crystal  case  theory  remark  result
bare α-Al2O3(0001) slab  ordered monolayer of the carboxylic acid C12H24O3 (R-COOH → RCOO* + H*, R = 11-hydroxyundecyl, H* on a surface anion), 2.56 molecules per nm², 1 per cell  rev-vdW-DF2  this kind of calculation missed its lab check; such changes were mostly too negative  coating-induced work function change Δφ from the vacuum level shift under flat-band conditions -1.84 eV
bare Cu(111) surface  ordered monolayer of the phosphonic acid C18H39O3P (R-PO(OH)2 → RPO3H* + ½ H2, R = octadecyl), 3.64 molecules per nm², 1 per cell  optB88-vdW on rev-vdW-DF2 geometries  this kind of calculation missed its lab check; such changes were mostly too negative; noisy by about 0.05 eV  work-function modification Δϕ due to the coating -0.95 eV